First-principles data

## TaO(AsO4) (space group P212121, orthorhombic)
r²SCAN results
remark: without LO-TO splitting
top zone-centre optical mode: 1064 1/cm

## CaGe2O5 (space group Pbam)
r2SCANh results
remark: without LO-TO splitting
top zone-centre optical mode: 811 1/cm

## CaVO3 (space group P-1)
r2SCAN+U results
remark: without LO-TO splitting
top zone-centre optical mode: 708 1/cm

## Ti3TeO8 (space group P2/c, monoclinic)
HSE results
remark: without LO-TO splitting
top zone-centre optical mode: 846 1/cm